ScTiIr(100) (Pnma), 9.7 Å thick
functional: r2SCAN+SOC
E_vac − EF: 2.95 eV

Hf4CN(110) (I41md), 5.3 Å thick
functional: hybrid DFT (HSE06)
E_vac − EF: 3.47 eV

VNiGa(11-20) (P-6m2), 6.1 Å thick
functional: hybrid DFT (HSE06)
E_vac − EF: 4.67 eV

SrCo2Ga5(100) (Immm), 7.9 Å thick
functional: HSE12
E_vac − EF: 4.16 eV

Sc3CuAl2, thin film exposing the (101) face, approx. thickness: 12 Å, orientation: {310} (parent cubic basis), substitution: In for outermost Al
functional: HSEsol
E_vac − EF: 3.63 eV

TiNbMo2N4 (P-6m2), (11-20) surface, 5.7 Å film
functional: vdW-DF-cx
E_vac − EF: 3.43 eV

ScPd4Au5(001) (P-1), 18.2 Å thick
functional: hybrid DFT (HSE06)
E_vac − EF: 4.82 eV

Sc4Ag2CuAl(11-20) (R-3m), 9.5 Å thick
functional: hybrid DFT (HSE06)
E_vac − EF: 3.68 eV

WCoPt (Imm2), (110) surface, 10.9 Å film
functional: DFT (r2SCAN)
E_vac − EF: 5.18 eV

ScZrZn2, thin film exposing the (010) face, ~14 Å thick ({110} of the parent cubic lattice)
functional: DFT-PBEsol
E_vac − EF: 4.02 eV

SrCaGe(10-10) (P-62m), 20.8 Å thick
functional: DFT-PBEsol
E_vac − EF: 2.28 eV

VSn2S5Se (Cm), free-standing 2D crystal, layer count 1
functional: vdW-DF
remark: doubtful
E_vac − EF: 6.15 eV

SrCa2Ga2(100) (I4/mmm), 14.5 Å thick
functional: DFT (r2SCAN)
E_vac − EF: 2.72 eV

Rh5CuAl6 (Immm), (001) surface, 6.4 Å film
functional: DFT (r2SCAN)
E_vac − EF: 4.84 eV

VCr4Al (P4/mmm), (101) surface, 8.2 Å film
functional: DFT-PBEsol
E_vac − EF: 4.07 eV

Rh2Ni3, thin film exposing the (001) face, approx. thickness: 13 Å, orientation: {110} (parent cubic basis), substitution: Pt for outermost Ni
functional: vdW-DF-cx
remark: doubtful
E_vac − EF: 5.35 eV

SrRhZnIn (R3m), (11-20) surface, 6.6 Å film
functional: DFT (r2SCAN)
E_vac − EF: 3.40 eV

PtAuAgZn(110) (P4mm), 6.1 Å thick
functional: hybrid DFT (HSE06)
E_vac − EF: 4.76 eV

Sr3Mg2Au3Sn(010) (Amm2), 6.7 Å thick
functional: HSE12s
remark: doubtful
E_vac − EF: 2.70 eV

NbAuAl(11-20) (P-6m2), 6.6 Å thick
functional: DFT (LDA)
remark: doubtful: the smearing may have much effect on the result
E_vac − EF: 4.54 eV

Co4InS8(001) (F-43m), 9.6 Å thick
functional: hybrid DFT (HSE06)
E_vac − EF: 6.13 eV

HfPtNiZn(100) (I-4m2), 7.9 Å thick
functional: hybrid DFT (HSE06)
E_vac − EF: 4.30 eV

Zr2NiSi2(010) (C2/m), 3.9 Å thick
functional: DFT (LDA)
E_vac − EF: 4.44 eV

MgLa2Al(110) (P4/mmm), 8.0 Å thick
functional: DFT (r2SCAN)
remark: doubtful: the cells may differ in a second way, such as a distortion that only some of them made, so their differences needn't come from the stated change
E_vac − EF: 3.23 eV